Calculated properties

stannite Cu2HgSiTe4 by HSE06 => theoretical smallest direct gap 0.861 eV
CsScTe2 (#194) by PET-MAD-S 1.6 (machine-learned potential) => energy of formation -1.51 eV per atom
ordered Mg0.75Zn0.25O (#166), -1% [0001] uniaxial strain by PET-OMat-S (machine-learned potential) => volume 9.7 Å³ per atom
ordered La2S2Te0.5Se0.5 (#12) by r2SCAN => energy of formation -2.35 eV per atom